First-principles data

Within rev-vdW-DF2, AgCu3N4C4O4 (P-1, No. 2) (remark: doubtful) is found to have a D_calc of 3.370 g/cm3.

Within hybrid DFT (HSE06), Y2TeSe2 (C2/m, No. 12) is found to have a D_calc of 4.973 g/cm3, a ⟨d_NN⟩ of 2.885 Å, a unit cell dimension a of 7.344 Å, a b of 12.39 Å, a c lattice constant of 7.353 Å and a cell angle beta (conventional cell) of 112.4 degrees.

PtNi4Pd4 (I4/mmm, No. 139) was studied in DFT (PBEsol), where its D_calc equals 12.21 g/cm3, its ⟨d_NN⟩ equals 2.596 Å, its unit cell dimension a equals 7.984 Å, its c lattice constant equals 3.650 Å, its average distance from Ni to its 12 nearest neighbors equals 2.626 Å and its average distance from Pt to its 12 nearest neighbors equals 2.613 Å.

BaSrHfZrO6 (F-43m) was studied in DFT (PBEsol), where its D_calc equals 6.910 g/cm3, its ⟨d_NN⟩ equals 2.236 Å, its unit cell dimension a equals 8.280 Å, its average distance from Ba to its 12 nearest neighbors equals 2.928 Å and its average distance from Sr to its 12 nearest neighbors equals 2.928 Å.

Pt4Rh4Ti3ScMg4 (P-42m, No. 111) was studied in DFT (r2SCAN), where its D_calc equals 10.03 g/cm3, its ⟨d_NN⟩ equals 2.686 Å, its unit cell dimension a equals 6.372 Å, its c lattice constant equals 6.026 Å, its average distance from Sc to its 14 nearest neighbors equals 2.901 Å and its average distance from Ti to its 14 nearest neighbors equals 2.882 Å.

Os2Sb2TeS (P-1, No. 2) was studied in hybrid DFT (HSE06), where its D_calc equals 10.73 g/cm3, its ⟨d_NN⟩ equals 2.499 Å, its unit cell dimension a equals 6.348 Å, its b equals 6.419 Å, its c lattice constant equals 6.465 Å and its average distance from Te to its 4 nearest neighbors equals 2.608 Å.

Within DFT (PBEsol), GaAlCuLiSe4 (I-4, No. 82) is found to have a D_calc of 4.587 g/cm3, a ⟨d_NN⟩ of 2.406 Å, a unit cell dimension a of 5.510 Å, a c lattice constant of 11.52 Å, an average distance from Al to its 4 nearest neighbors of 2.414 Å and an average distance from Ga to its 4 nearest neighbors of 2.435 Å.

Bi2In4Li2SeS3 (C2, No. 5) was studied in DFT (r2SCAN), where its D_calc equals 5.271 g/cm3, its ⟨d_NN⟩ equals 2.566 Å, its unit cell dimension a equals 6.203 Å, its b equals 17.46 Å, its c lattice constant equals 6.202 Å and its cell angle beta (conventional cell) equals 90.29 degrees.

TiHfSe4 (P2/m, No. 10) was studied in r2SCAN+D3(BJ), where its D_calc equals 6.392 g/cm3, its ⟨d_NN⟩ equals 2.585 Å, its average distance from Hf to its 6 nearest neighbors equals 2.642 Å and its average distance from Ti to its 6 nearest neighbors equals 2.573 Å.

TaNbPt3S2Se8 (Cm) was studied in r2SCAN+D3(BJ), where its D_calc equals 8.091 g/cm3, its ⟨d_NN⟩ equals 2.484 Å, its unit cell dimension a equals 22.22 Å, its b equals 3.589 Å, its c lattice constant equals 8.344 Å and its cell angle beta (conventional cell) equals 106.4 degrees.

Within DFT (r2SCAN), Al5Cu3IrRu (Cm, No. 8) is found to have a D_calc of 7.285 g/cm3, a ⟨d_NN⟩ of 2.483 Å, a unit cell dimension a of 11.71 Å, a b of 4.076 Å, a c lattice constant of 7.062 Å and a cell angle beta (conventional cell) of 123.2 degrees.

Ag3Cu3O2 (P1, No. 1) was studied in DFT (r2SCAN), where its D_calc equals 8.720 g/cm3, its ⟨d_NN⟩ equals 2.107 Å, its unit cell dimension a equals 4.722 Å, its b equals 4.965 Å, its c lattice constant equals 5.054 Å and its average distance from Ag to its 2 nearest neighbors equals 2.380 Å.

Within DFT (PBEsol), Rh2Ba8AsP (P-1, No. 2) is found to have a D_calc of 4.262 g/cm3, a ⟨d_NN⟩ of 3.062 Å, a unit cell dimension a of 8.027 Å, a b of 9.086 Å, a c lattice constant of 9.179 Å and an average distance from P to its 6 nearest neighbors of 3.124 Å.

Within DFT (r2SCAN), Ag2RbKO4 (Amm2, No. 38) is found to have a D_calc of 4.200 g/cm3, a ⟨d_NN⟩ of 2.184 Å, a unit cell dimension a of 5.938 Å, a b of 4.367 Å, a c lattice constant of 12.33 Å and an average distance from Rb to its 6 nearest neighbors of 2.838 Å.

Within hybrid DFT (HSE06), Pd2RbCs3Se4 (Cm, No. 8) is found to have a D_calc of 5.237 g/cm3, a ⟨d_NN⟩ of 2.946 Å, a unit cell dimension a of 11.29 Å, a b of 7.867 Å, a c lattice constant of 7.688 Å and a cell angle beta (conventional cell) of 109.9 degrees.

Within hybrid DFT (HSE06), BiMg2Rb2As (Imma, No. 74) is found to have a D_calc of 4.250 g/cm3, a ⟨d_NN⟩ of 3.076 Å, a unit cell dimension a of 6.763 Å, a b of 6.821 Å, a c lattice constant of 17.05 Å and an average distance from As to its 4 nearest neighbors of 2.731 Å.

Within DFT (r2SCAN), Pb2SnPd9 (P-3m1, No. 164) is found to have a D_calc of 12.38 g/cm3, a ⟨d_NN⟩ of 2.840 Å, a unit cell dimension a of 5.734 Å, a c lattice constant of 7.024 Å, an average distance from Sn to its 12 nearest neighbors of 2.848 Å and an average distance from Pb to its 12 nearest neighbors of 2.877 Å.

Zr4SeS7 (R3m) was studied in DFT (r2SCAN), where its D_calc equals 3.823 g/cm3, its ⟨d_NN⟩ equals 2.580 Å, its unit cell dimension a equals 7.456 Å, its c lattice constant equals 18.09 Å, its average distance from S to its 3 nearest neighbors equals 2.571 Å and its average distance from Se to its 3 nearest neighbors equals 2.700 Å.

La3Al4GaSnO14 (C2) was studied in hybrid DFT (HSE06), where its D_calc equals 5.272 g/cm3, its ⟨d_NN⟩ equals 1.866 Å, its unit cell dimension a equals 14.21 Å, its b equals 8.189 Å, its c lattice constant equals 5.073 Å and its cell angle beta (conventional cell) equals 90.43 degrees.

Within DFT (r2SCAN), Y3Al2S6 (C2/m) is found to have a D_calc of 3.792 g/cm3, a ⟨d_NN⟩ of 2.521 Å, a unit cell dimension a of 6.353 Å, a b of 11.24 Å, a c lattice constant of 6.603 Å and a cell angle beta (conventional cell) of 107.7 degrees.

Within DFT (r2SCAN), Ga2Ni3MnV2 (Pn-3m, No. 224) is found to have a D_calc of 8.316 g/cm3, a ⟨d_NN⟩ of 2.483 Å, a unit cell dimension a of 5.735 Å, an average distance from Mn to its 8 nearest neighbors of 2.483 Å and an average distance from Ni to its 8 nearest neighbors of 2.483 Å.

Hg3ZnMg6S2Te8 (Cm, No. 8) was studied in DFT (PBEsol), where its D_calc equals 5.073 g/cm3, its ⟨d_NN⟩ equals 2.672 Å, its unit cell dimension a equals 36.36 Å, its b equals 4.441 Å, its c lattice constant equals 7.712 Å and its cell angle beta (conventional cell) equals 93.94 degrees.

Ag21AlSn2 (Immm) was studied in DFT (PBEsol), where its D_calc equals 10.28 g/cm3, its ⟨d_NN⟩ equals 2.853 Å, its unit cell dimension a equals 5.784 Å, its b equals 8.150 Å, its c lattice constant equals 17.33 Å and its average distance from Al to its 12 nearest neighbors equals 2.839 Å.

CuTi5HfTe2 (Amm2, No. 38) was studied in DFT (r2SCAN), where its D_calc equals 7.465 g/cm3, its ⟨d_NN⟩ equals 2.665 Å, its unit cell dimension a equals 3.629 Å, its b equals 12.47 Å, its c lattice constant equals 7.240 Å and its average distance from Hf to its 11 nearest neighbors equals 2.951 Å.

Within DFT (r2SCAN), Pt2CoNi3 (Pm, No. 6) is found to have a D_calc of 13.91 g/cm3, a ⟨d_NN⟩ of 2.523 Å, a unit cell dimension a of 6.344 Å, a b of 2.645 Å, a c lattice constant of 8.897 Å and a cell angle beta (conventional cell) of 90.59 degrees.

Co10Ni5Pt (Immm) was studied in DFT (r2SCAN), where its D_calc equals 10.16 g/cm3, its ⟨d_NN⟩ equals 2.445 Å, its unit cell dimension a equals 7.001 Å, its b equals 7.029 Å, its c lattice constant equals 7.163 Å and its average distance from Pt to its 12 nearest neighbors equals 2.541 Å.

Ru16SiGe (C2/m, No. 12) was studied in DFT (r2SCAN), where its D_calc equals 11.62 g/cm3, its ⟨d_NN⟩ equals 2.605 Å, its unit cell dimension a equals 8.895 Å, its b equals 8.048 Å, its c lattice constant equals 7.584 Å and its cell angle beta (conventional cell) equals 115.2 degrees.

MoTa3Ti4C6 (P1, No. 1) was studied in DFT (r2SCAN), where its D_calc equals 8.992 g/cm3, its ⟨d_NN⟩ equals 2.116 Å, its unit cell dimension a equals 5.374 Å, its b equals 6.162 Å, its c lattice constant equals 6.162 Å and its average distance from Ta to its 5 nearest neighbors equals 2.191 Å.

Within DFT (r2SCAN), BiIn2Hg4Sr2Sb (Cm, No. 8) is found to have a D_calc of 8.819 g/cm3, a ⟨d_NN⟩ of 2.975 Å, a unit cell dimension a of 12.67 Å, a b of 5.119 Å, a c lattice constant of 10.17 Å and a cell angle beta (conventional cell) of 118.5 degrees.

Al2AuPd (Pmn2_1, No. 31) was studied in DFT (r2SCAN), where its D_calc equals 9.154 g/cm3, its ⟨d_NN⟩ equals 2.537 Å, its average distance from Au to its 10 nearest neighbors equals 2.776 Å and its average distance from Pd to its 10 nearest neighbors equals 2.767 Å.

Within hybrid DFT (HSE06), Sn4Ca4Sr3Ba (Pm, No. 6) is found to have a D_calc of 3.970 g/cm3, a ⟨d_NN⟩ of 3.319 Å, a unit cell dimension a of 8.579 Å, a b of 5.208 Å, a c lattice constant of 9.691 Å and a cell angle beta (conventional cell) of 90.31 degrees.

Within DFT (PBEsol), Au4Li3NaBr8 (R-3m, No. 166) is found to have a D_calc of 5.516 g/cm3, a ⟨d_NN⟩ of 2.492 Å, a unit cell dimension a of 8.194 Å, a c lattice constant of 22.85 Å, an average distance from Li to its 6 nearest neighbors of 2.712 Å and an average distance from Na to its 6 nearest neighbors of 2.866 Å.